{"compound": "Rh adatom on W(211)", "method": "transition-state theory on RPBE with PBEsol's prefactor", "remark": "the same calculation in r2SCAN+rVV10 missed its lab check on barriers", "adatom hop rate per path along the easy diffusion direction at 25 °C [s⁻¹]": 33000, "adatom hop rate per path along the easy diffusion direction at 100 °C [s⁻¹]": 1.2e+06, "adatom hop rate per path along the easy diffusion direction at 250 °C [s⁻¹]": 7.3e+07, "adatom hop rate per path along the easy diffusion direction at 400 °C [s⁻¹]": 7.1e+08}
{"compound": "clean Ge(111)-(2×2) with adatoms", "system": "reaction Si2H6(g) → SiH3* + SiH3* (dissociative adsorption; SiH3 goes to the Ge adatom and SiH3 to the Ge rest atom) at an adatom and the nearest rest atom (bare Ge and bare Ge), 1.66 nm² supercell", "method": "RPBE//r²SCAN+rVV10", "remark": "not checked against measurements", "adsorption energy prior to reaction, negative for binding [eV]": 0.21, "product energy referenced to the separated reactants [eV]": -0.53}